First-principles data

Q: What does HSE06 give for CrReFeAl [Pmmm]?
A: The calculated band gap E$_{g}$ is 0.00 eV.

Task: estimate the HSE06 result for MnGaAl$_{2}$ [I4/mmm] (remark: doubtful).
Answer: lowest q = 0 optical phonon frequency ν$_{opt}$ (minus sign if imaginary) 136.0 1/cm

Q: What does HISS give for Sc$_{2}$PdAg [Immm]?
A: The density of states N(E) averaged over approximately E$_{F}$ ± 0.4 eV is 0.541 states/eV per atom.

Task: estimate the rev-vdW-DF2 result for ordered In$_{0.25}$Ga$_{0.25}$Al$_{0.5}$Sb [Pmm2] (remark: doubtful: it includes the strain energy of another functional's geometry).
Answer: ΔE$_{f}$ -0.14 eV per atom

Q: What does DD-r²SCANH give for rocksalt strontia [Fm-3m] ((001)-plane biaxial strain: +0.8%)?
A: The calculated smallest valence-to-conduction band gap at the same k-point is 6.202 eV.
As measured, unstrained SrO (NaCl type, Fm-3m) has a smallest direct gap of 5.79 eV (single crystal, 2 K, direct gap at X point).

Task: estimate the PBEsol result for MgHf2N [C2/m].
Answer: calculated band gap E$_{g}$ 0.00 eV

Task: estimate the r2SCAN result for CsCu$_{2}$BiCl$_{6}$ [R-3] (pressure: 1 GPa) (remark: without LO-TO splitting).
Answer: highest phonon wavenumber at q = 0 (without LO–TO splitting) 279 1/cm

Task: estimate the LDA result for TiVMoRuN$_{2}$ [C2].
Answer: density of states N(E) averaged over approximately E$_{F}$ ± 0.4 eV 0.664 states/eV per atom

Task: estimate the PET-OMat-S (machine-learned potential) result for NaAlSe2 [R-3m].
Answer: ΔE$_{f}$ -0.99 eV per atom

Q: What does PBEsol give for MgCd$_{2}$S$_{3}$ [P3m1] ((0001)-plane biaxial strain: -3%)?
A: The cell volume per atom is 23.2 Å³ per atom.

Task: estimate the PET-OMat-S (machine-learned potential) result for Cd6S3Se2Te [P31m].
Answer: ΔE$_{f}$ -0.59 eV per atom

Task: estimate the SevenNet-l3i5 (machine-learned potential) result for Sr$_{3}$AlO [Pm-3m] (remark: without LO-TO splitting).
Answer: highest phonon wavenumber at q = 0 (without LO–TO splitting) 240 1/cm

Q: What does r2SCAN give for Al2Ga2GeO8 [C2/m]?
A: The total (electronic + ionic) dielectric constant is 9.3.

Task: estimate the HSE06 result for ordered Hf$_{0.25}$Ti$_{0.75}$GaSb [I4mm].
Answer: calculated band gap E$_{g}$ 0.00 eV

Task: estimate the HSE06+BSE result for Hf$_{2}$PbGeO$_{8}$ [Cmm2] (keeping the Hf$_{2}$SnGeO$_{8}$ lattice).
Answer: index of refraction at 589 nm (excitons included) 2.191

Task: estimate the PBEsol result for RbCdYBrCl$_{5}$ [P1].
Answer: ΔE$_{f}$ -1.87 eV per atom